Simulation summary

Formula	Symmetry	System	Theory	e²qQ/h of ⁷³Ge [MHz]	η	net spin within the atom's Voronoi cell [electrons]
alpha-quartz GeO2	P3121	B on Ge's site, charge 0, spin 1/2, about C1 symmetry, nucleus: Ge with 4 O at 1.74 Å, 4.43 Å from the atom with the most spin	HSE06	8.97	0.72	0.000